Within r²SCAN, RuAl (CsCl structure) Σ3 (112)[11̄0] STGB containing Ta substituted for Al (1.15 solute atoms per nm²) (remark: not checked against measurements) is found to have a segregation energy from the same sort of site in bulk RuAl (negative if bound) (most stable site) of -0.13 eV.